B3LYP-D4/C-PCM run on first intermediate in the aqueous cleavage of the Si-N bond of Si(NH2)2-NH in the ring Si(NH2)2NH(SiH2NH)2 (a cluster model of silicon nitride) by water, 3 further explicit waters, in pure water, associative path; at this point: adduct finished: Si-N distance (bond to the leaving group) = 1.830 Å, Si-O distance (new bond) = 1.706 Å, angle between the new bond and the bond to the leaving group = 94 degrees
ωB97M-V//ωB97X-D3(BJ) run on gaseous MoClF4 finished: ground-state spin multiplicity = 2
rev-vdW-DF2 run on β-Si₃N₄(0001) (NH₂: 6.0 nm⁻², NH: 6.0 nm⁻²), band of the N-H stretch of weakly hydrogen-bonded NH bonded to two Si (one mode per cell) at the reacting site after the step N-MoF5* + NH3 → N-MoF4(NH2)* + HF (earlier: MoF6 binds at N-H and loses F as HF; one surface proton had also moved), 1.5 nm² cell (remark: not checked against measurements; the product may have lower forms) finished: infrared intensity (per cell, field normal to the surface) = 7.3 km/mol
r²SCAN run on a-InGaZnO₄ (cooling rate 3 K/ps), In atom (neighbours O at 2.03, 2.13, 2.16, 2.22 and 2.29 Å; nearest metal Zn at 3.07 Å; 2.91 Å from the defect) at interstitial H (charge +1; as a hydroxyl; nearest metals Zn at 2.4 Å, Zn at 2.4 Å, In at 2.6 Å, Zn at 2.7 Å and In at 2.9 Å) (remark: not checked against measurements; a learned potential made the glass; without the cell's charged background, about 0.2 eV higher per unit of positive charge; with the core hole its sign may differ) finished: initial-state In 1s binding-energy shift (relative to its element's mean in the defect-free film) = 0.35 eV, initial-state In 1s binding-energy shift (relative to the same atom without the defect) = 0.21 eV